## BeGeN₂ (#33), at T = 300 K
r2SCAN results
median free path (heat carriers): 290 nm
median speed (heat carriers): 4.9 km/s
median lifetime (heat carriers): 55 ps

## NiSb₂O₄ (#135), at T = 600 K
r2SCAN+U results
median free path (heat carriers): 5.3 nm
median speed (heat carriers): 1.9 km/s
median lifetime (heat carriers): 3.1 ps